At the r²SCAN+rVV10 level, C7H5Br2NO2 (P-1) shows a hole effective mass mh* at 3° from [100] of 2.1 m₀, an effective mass of holes at 24° to the ac-plane normal of 4.1 m₀ and a hole effective mass mh* at 7° to the [1−1−1] axis of 7.5 m₀.
At the r²SCAN+rVV10 level, RbCeNiS3 (Cmcm) shows a hole effective mass along the a axis of 3.5 m₀ and a hole effective mass along the c axis of 11 m₀.
At the r²SCAN+rVV10 level, BiSbSe3 (Pnma) shows a hole effective mass along the a axis of 0.78 m₀, a hole effective mass along the c axis of 0.81 m₀ and a hole eff. mass (b direction) of 0.99 m₀.
According to r²SCAN+rVV10, Ba2CdP2 (Cmc2_1) has a hole effective mass along the a axis of 0.29 m₀, a hole eff. mass (b direction) of 0.83 m₀ and a hole effective mass along the c axis of 1.3 m₀.
At the r²SCAN+rVV10 level, C3H10CaCl2N2O4 (P-1) shows a mh at 10° to [001] of 5.2 m₀, a hole effective mass mh* at 4° to the [1−10] axis of 8.9 m₀ and a hole effective mass mh* at 25° to the [110] axis of 29 m₀.
According to DFT (r2SCAN), KGdTa2O7 (P4/mmm) has an ab-plane hole mass of 1.9 m₀.
At the r²SCAN+rVV10 level, C16H30N2NiO10 (P-1) shows a hole effective mass mh* at 21° to the [11−1] axis of 5.9 m₀, a hole effective mass mh* at 17° to the [011] axis of 7.1 m₀ and a hole effective mass mh* at 14° to the [101] axis of 10 m₀.
At the r²SCAN+rVV10 level, C2H5N9O (P2_1/c) shows a mh at 21° to [001] of 4.2 m₀, a hole eff. mass (b direction) of 8.7 m₀ and a hole effective mass mh* at 14° to the [101] axis of 14 m₀.
At the DFT (r2SCAN) level, AgSb5O13 (Cmcm) shows a hole effective mass along the c axis of 6.8 m₀, a hole effective mass along the a axis of 20 m₀ and a hole eff. mass (b direction) of 26 m₀.
At the r²SCAN+rVV10 level, Tl2CeCl6 (P2_1/c) shows an effective mass of holes at 4° to the ab-plane normal of 0.99 m₀, a hole effective mass mh* at 4° from [100] of 2.0 m₀ and a hole eff. mass (b direction) of 4.2 m₀.
According to DFT (r2SCAN), rhombohedral K2Sn2O3 (R-3m) has an ab-plane hole mass of 0.21 m₀ and a hole effective mass along the c axis of 0.42 m₀.
According to DFT (r2SCAN), RbScAs2O7 (P2_1/c) has a mh* (⊥ ab plane) of 3.0 m₀, a hole eff. mass (b direction) of 8.6 m₀ and a hole effective mass along the a axis of 15 m₀.
At the r²SCAN+U level, tokyoite (Ba2MnV2O8(OH)) shows a hole eff. mass (b direction) of 1.5 m₀ and a m* of holes at 15° from the normal to (100) of 23 m₀.
At the DFT (r2SCAN) level, Rb2Li14Hf3O14 (Immm) shows a hole effective mass along the a axis of 1.2 m₀, a hole eff. mass (b direction) of 8.0 m₀ and a hole effective mass along the c axis of 17 m₀.
According to r²SCAN+rVV10, CsPbSbBr6 (P312) has an ab-plane hole mass of 35 m₀ and a hole effective mass along the c axis of 5.9 m₀.
At the DFT (r2SCAN) level, Y3ONS2 (C2/m) shows a hole effective mass mh* at 11° from [100] of 0.63 m₀, a hole eff. mass (b direction) of 1.3 m₀ and an effective mass of holes at 11° to the ab-plane normal of 6.8 m₀.
At the DFT (r2SCAN) level, Pb2CdNpO6 (P21/c) shows a hole eff. mass (b direction) of 43 m₀.
At the r²SCAN+U level, Mg4Co5Te3O18 (C2/c) shows a hole effective mass mh* at 18° to the [10−1] axis of 8.9 m₀, a hole effective mass mh* at 2° to the [101] axis of 12 m₀ and a hole eff. mass (b direction) of 27 m₀.
According to r²SCAN+U, SmMn(SeO3)2Cl (P-1) has a hole effective mass at 9° from the b axis of 5.4 m₀ and a hole effective mass mh* at 8° to the [10−1] axis of 14 m₀.
According to r²SCAN+rVV10, RbSmGeSe4 (P2_12_12_1) has a hole eff. mass (b direction) of 0.26 m₀, a hole effective mass along the a axis of 3.3 m₀ and a hole effective mass along the c axis of 8.1 m₀.
At the r²SCAN+U level, LiFeGe2O6 (C2/c) shows a mh at 22° to [001] of 5.6 m₀, a hole eff. mass (b direction) of 7.7 m₀ and a hole effective mass mh* at 11° to the [101] axis of 14 m₀.
According to r²SCAN+rVV10, NaPbBr2Cl (Cmcm) has a hole effective mass along the c axis of 2.0 m₀, a hole effective mass along the a axis of 3.7 m₀ and a hole eff. mass (b direction) of 4.5 m₀.
According to DFT (r2SCAN), Cs3HS2O8 (C2/m) has a hole effective mass mh* at 15° to the [10−1] axis of 11 m₀, a hole eff. mass (b direction) of 21 m₀ and an effective mass of holes in the [101] direction of 22 m₀.
At the DFT (r2SCAN) level, chalcopyrite magnesium germanium diphosphide shows an ab-plane hole mass of 0.61 m₀ and a hole effective mass along the c axis of 0.35 m₀.